First-principles data

Ge<sub>3</sub>Sn (11-20) surface (R3m), 6.3 Å film with H-terminated surfaces by GGA-PBEsol -> ionization energy 4.6 eV
Ga<sub>2</sub>SSe (R3m), 2D slab, 3-layer-thick film by PBE+D3(BJ) (remark: doubtful) -> ionization energy 5.1 eV
CuPt-ordered AlGaAs2 (R3m), (11-20) surface, 4.0 Å film by r²SCAN -> ionization energy 5.7 eV
Al3PAs2 (P3m1), (11-20) surface, 8.0 Å film by HSEsol -> ionization energy 6.0 eV
AuCuIn<sub>2</sub>O<sub>4</sub> (010) surface (C2/m), 5.0 Å slab by PBE+D3(BJ) -> ionization energy 4.5 eV
KScO2 (R-3m), (11-20) surface, 9.6 Å film by LDA -> ionization energy 4.1 eV
MoSTe (Cm), 2D slab, layer number N = 1 by HSE06@PBE -> ionization energy 5.2 eV
AgAsBiI (11-20) surface (R3m), 12.5 Å slab by HSE06+D3(BJ) (remark: doubtful: the cells may differ in a second way, such as a distortion that only some of them made, so their differences needn't come from the stated change) -> ionization energy 5.3 eV
O<sub>6</sub>ScSr<sub>2</sub>V (100) surface (I4/m), 8.3 Å slab by LDA -> ionization energy 6.1 eV
SnSiGe2 (Pmn21), (100) surface, 10.3 Å film, hydrogen-capped by PBE+D3(BJ) -> ionization energy 4.5 eV
GaAlNP (P3m1), (11-20) surface, 5.3 Å film by HSE -> ionization energy 5.9 eV
cesium calcium bromide (CsCaBr<sub>3</sub>) (P6<sub>3</sub>/mmc), (10-10) slab, 20.0 Å slab by LDA -> ionization energy 6.3 eV